DFT results

Q: What does r2SCAN give for ScTi2N3 (Immm)?
A: The nearest neighbours (Ti–N) is 2.12 Å and the nearest neighbours (Sc–N) is 2.16 Å.

Q: What does r2SCAN give for M-yttrium tantalate (C2/c)?
A: The nearest neighbours (Ta–O) is 1.86 Å and the nearest neighbours (Y–O) is 2.29 Å.

Task: estimate the r2SCAN result for Ta2S3 (P6322).
Answer: nearest neighbours (Ta–S) 2.47 Å

Q: What does r2SCAN+rVV10 give for Ti2Te3 (P21/m)?
A: The nearest neighbours (Ti–Te) is 2.69 Å.

Q: What does r2SCAN+rVV10 give for Ca2IBr3 (R-3m)?
A: The nearest neighbours (Ca–Br) is 2.89 Å and the nearest neighbours (Ca–I) is 3.11 Å.

Task: estimate the r2SCAN result for Ag2CrO2(PO4) (C2/m).
Answer: nearest neighbours (P–O) 1.53 Å, nearest neighbours (Cr–O) 1.59 Å and nearest neighbours (Ag–O) 2.21 Å

Task: estimate the r2SCAN result for ThNi2B2C (I4/mmm).
Answer: nearest neighbours (B–C) 1.51 Å, nearest neighbours (Ni–B) 2.10 Å and nearest neighbours (Th–C) 2.61 Å

Q: What does r2SCAN give for SrMg4Ag2 (P42/mnm)?
A: The nearest neighbours (Mg–Ag) is 2.85 Å and the nearest neighbours (Sr–Ag) is 3.36 Å.